Computed values

With LDA, we obtain for zirconium-site magnesium (next to 12 Zn and 4 Zr) in trigonal ScZr3Zn8 (No. 156) (1 in 9) (remark: doubtful: it includes the strain energy of another functional's geometry) a substitutional energy of 0.5 eV.
With PET-OMat-S (machine-learned potential), we obtain for zinc-site cadmium (site 1 of 4) in tetragonal Ir2AgZn9 (No. 123) (1 in 36) a substitutional energy of 0.2 eV.
Calculations on selenium-site tellurium (site 2 of 2) in monoclinic Ba4Se2IBr (No. 10) (1 in 8) with PET-OMat-S (machine-learned potential) yield a substitutional energy of 0.6 eV.
Calculations on Pt substituting for Ir in IrAl6Si2 (P31m) (1 in 6) with PET-OMAD-S (machine-learned potential) yield a substitutional energy of -0.2 eV.
With PBEsol, we obtain for platinum-site aluminum in A15 Nb3Pt (1 in 8) a substitutional energy of 0.4 eV.
Calculations on vanadium-site hafnium in orthorhombic NbVO5 (No. 62) (1 in 4) with r2SCAN (remark: doubtful) yield a substitutional energy of 0.5 eV.
With TM, we obtain for platinum-site gold (site 2 of 2) in monoclinic Pt3CuAl8 (No. 12) (1 in 9) (remark: doubtful: it includes the strain energy of another functional's geometry) a substitutional energy of 1.3 eV.
With r2SCAN, we obtain for Nb substituting for Ti (3-fold site) in Ti2WC2 (R3m) (1 in 14) a substitutional energy of 0.4 eV.
Calculations on Au substituting for Pd (site 1 of 2) in PdF3 (P321) (1 in 9) with PBEsol yield a substitutional energy of 1.1 eV.
Calculations on oxygen-site sulfur (site 5 of 7) in β-BaV2P4O14 (1 in 28) with r2SCAN yield a substitutional energy of 3.4 eV.
With r2SCAN, we obtain for copper-site cadmium in tetragonal BaLaCuO4 (No. 107) (1 in 5) (remark: doubtful) a substitutional energy of 0.0 eV.
Calculations on zirconium-site lead (next to 6 C) in trigonal Zr8In2C3N3 (No. 164) (1 in 24) with HSE06 yield a substitutional energy of 8.2 eV.